Computed values

SrN₆ (Fddd), (010)-oriented surface, 14.4 Å film by DFT-LDA -> E_vac − E_CBM 2.59 eV
BaIrRhB₂ (I4̄m2) by r2SCAN+SOC -> density of states N(E) averaged over approximately EF ± 0.4 eV 0.251 states/eV per atom
TiNbAl₂ (I4̄m2), mercury incorporated on the aluminum sublattice (site 1 of 2), 1 in 18 by DFT-LDA -> density of states N(E) averaged over approximately EF ± 0.4 eV 0.670 states/eV per atom
CdSn₅Te₅S (Cm) by HSE06 hybrid DFT (remark: doubtful: it includes the strain energy of another functional's geometry) -> excess enthalpy over a mechanical mixture of C2/m CdSn₅Te₆ and C2/m CdSn₅S₆ 0.444 meV/atom
YMn₂GeSi, film, in (100) orientation,, about 8 Å thick by PBEsol+DMFT -> max. long-lived d moment (PM state) 3.036 μ_B, highest instantaneous on-site magnetic moment of the d electrons 3.280 μ_B
Mn₂Fe₄Ga₂C (P4/mmm), lead incorporated on the gallium sublattice, 12.5% Pb by r2SCAN+rVV10 -> density of states N(E) averaged over approximately EF ± 0.4 eV 0.565 states/eV per atom, spin polarization P close to the Fermi level -32.21 %, net spin magnetization integrated over the cell 65.81 μ_B, maximum atom-resolved spin moment 3.075 μ_B
RuAl₂ (Fddd), selenium incorporated on the ruthenium sublattice, 1 in 8 by r2SCAN meta-GGA -> cell length a 4.686 angstrom, cell parameter along the b axis 8.065 angstrom, c lattice constant 9.024 angstrom, mean dopant-site bond length (CN = 10) 2.725 angstrom, relative variation of the volume per atom 3.407 %
MnCoPtGa (F4̄3m), (110)-oriented surface, 8.4 Å film by MS1 -> E_vac − EF 4.71 eV
YB6 (Pm-3m), (110) surface, 14.4 Å film by r2SCAN meta-GGA -> E_vac − EF 5.19 eV; vs experimental value: YB6 (Pm-3m): work function = 2.2 eV
MgCo₄Ga₃ (R3̄m) by HISS -> calculated energy band gap 0.00 eV
Cd₃InAlO₆ (R3m), neutral cadmium-site vacancy (site 1 of 3), 33-atom cell, from the pure elements by r2SCAN+rVV10 -> E_form 5.54 eV
RbCuCl3 (I4/mmm), neutral Rb vacancy, 40-atom cell by MS-PBEl -> net spin magnetization integrated over the cell 1 μ_B
Sr₂ZnGa₄Ge₃ (P4̄m2) by r2SCAN meta-GGA -> cell length a 4.614 angstrom, c lattice constant 10.07 angstrom
Mg₂CdZn₂Se₅ (I4̄m2) by DFT (PBEsol) -> θD from elastic constants 234.2 K
β-Co₂P₂O₇ by HSE12s -> maximum atom-resolved spin moment 2.799 μ_B
Cd₂ZnSeTe₂ (I4̄m2), (100)-oriented surface, 6.6 Å film by rVV10 -> E_vac − E_VBM 5.31 eV